| Crystal | Symmetry | System | Method | Result |
|---|---|---|---|---|
| Ta₂W₃S₅Se₅ | Cm | neutral S vacancy (site 2 of 5), supercell of 30 atoms | HLE17 | mean density of states in a window of roughly ±0.4 eV centred on EF 0.356 states/eV per atom |
| MgScNb₂N₄ | P2/m | neutral Sc vacancy, supercell of 32 atoms | r²SCAN | mean density of states in a window of roughly ±0.4 eV centred on EF 0.305 states/eV per atom |
| HfRh₆Ge₃P | P6̄m2 | - | PBEsol | mean density of states in a window of roughly ±0.4 eV centred on EF 0.465 states/eV per atom |
| La₅Ir₂O₁₂ | C2/m | neutral La vacancy (site 3 of 3), supercell of 38 atoms | PBEsol | mean density of states in a window of roughly ±0.4 eV centred on EF 0.455 states/eV per atom |
| RuAl₁₂ | Im3̄ | - | PBEsol | mean density of states in a window of roughly ±0.4 eV centred on EF 0.281 states/eV per atom; G_Hill 63.38 GPa; Young's modulus E in the Hill approximation 157.0 GPa; C11 180.6 GPa; C12 60.03 GPa; C44 65.55 GPa |
| Pb₂TaRuO₆ | R3̄ | - | r²SCAN | mean density of states in a window of roughly ±0.4 eV centred on EF 0.282 states/eV per atom; near-EF spin polarization -88.74 %; highest spin moment of any atom 0.680 Bohr magnetons |
| YPd₂Sb | P6₃/mmc | neutral Sb vacancy, supercell of 32 atoms | r²SCAN | mean density of states in a window of roughly ±0.4 eV centred on EF 0.537 states/eV per atom |
| Nb2Cu3Al | P63/mmc | Hf substituting for Nb, 1 in 12 | HSE06 | mean density of states in a window of roughly ±0.4 eV centred on EF 0.520 states/eV per atom; near-EF spin polarization -32.84 %; net spin magnetisation per cell 10.82 Bohr magnetons; highest spin moment of any atom 1.335 Bohr magnetons |